With r²SCAN + T-matrix and Boltzmann transport, we obtain for a Co interstitial defect in diamond cubic elemental silicon (q = +1, 2S = 2, no scattering by free electrons or holes) (remark: this method missed its lab check on dopants that give free carriers; leaves out scattering by the defect's spin or reorientation) a number density of defects degrading the 300 K lattice thermal conductivity by 10% of 6.7e+18 per cm³ and a number density of defects degrading the 300 K lattice thermal conductivity by 50% of 1.3e+20 per cm³.

Calculations on substitutional Au on the Zn site in wurtzite zinc monoxide (space group P6_3mc) (charge state +1, off-center Au, phonon-carrier scattering neglected, directionally averaged) with r²SCAN + T-matrix and Boltzmann transport (remark: this method missed its lab check on dopants that give free carriers; the defect's scattering is probably a little low; sensitive to a small gap between the defect's levels) yield a number density of defects degrading the 300 K lattice thermal conductivity by 10% of 7e+18 per cm³ and a number density of defects degrading the 300 K lattice thermal conductivity by 50% of 1.3e+20 per cm³.

Calculations on substitutional La on the Ga site in corundum-type gallia (charge state 0, optimized geometry with off-center La, directional average) with r²SCAN + T-matrix and Boltzmann transport (remark: this method missed its lab check; the change in the bonds probably reaches beyond the atoms calculated) yield a number density of defects degrading the 300 K lattice thermal conductivity by 10% of 4.4e+19 per cm³ and a number density of defects degrading the 300 K lattice thermal conductivity by 50% of 9.6e+20 per cm³.

Calculations on Y on C's site in C (space group Fd-3m) (charge +1, no free-carrier scattering) with r²SCAN + T-matrix and Boltzmann transport (remark: this method missed its lab check on dopants that give free carriers; rough, as its electronic state depends on the k-points; rough, as a distortion around the defect is nearly unstable; its structure depends on the supercell's size) yield a number density of defects degrading the 300 K lattice thermal conductivity by 10% of 1.2e+18 per cm³ and a number density of defects degrading the 300 K lattice thermal conductivity by 50% of 1.4e+19 per cm³.

With r²SCAN + T-matrix and Boltzmann transport, we obtain for substitutional W on the Si site in 3C-carborundum (charge state +1, 1 unpaired electron, free-carrier scattering neglected) (remark: this method missed its lab check on dopants that give free carriers; the defect's scattering is probably a little low; leaves out scattering by the defect's spin or reorientation; the force constants are rough) a number density of defects degrading the 300 K lattice thermal conductivity by 10% of 9.8e+17 per cm³ and a number density of defects degrading the 300 K lattice thermal conductivity by 50% of 2.8e+19 per cm³.

With r²SCAN + T-matrix and Boltzmann transport, we obtain for substitutional Co on the Ga site in wurtzite gallium mononitride (q = +2, w/o free-carrier scattering, directional avg.) (remark: this method missed its lab check on dopants that give free carriers; the defect's scattering is probably a little low; the change in the bonds probably reaches beyond the atoms calculated) a number density of defects degrading the 300 K lattice thermal conductivity by 10% of 1.4e+19 per cm³ and a number density of defects degrading the 300 K lattice thermal conductivity by 50% of 3.5e+20 per cm³.

Calculations on an Al interstitial defect in ZnInGaO4 (IGZO) (space group R3m) (modeled as ordered, net charge +3 per defect, ignoring phonon scattering by free carriers, mean over all directions) with PBEsol (partly with r²SCAN force constants) + T-matrix and Boltzmann transport (remark: the same calculation in r2SCAN missed its lab check on dopants that give free carriers; the defect's scattering is probably a little low; the real, disordered material conducts heat much less well) yield a number density of defects degrading the 300 K lattice thermal conductivity by 10% of 1.2e+19 per cm³ and a number density of defects degrading the 300 K lattice thermal conductivity by 50% of 2.1e+20 per cm³.